Computed values

We ran BEEF-vdW on Mg1 Ni2 Zr1 [Fm-3m] and found that its cell volume per atom is 15.5 Å³/atom.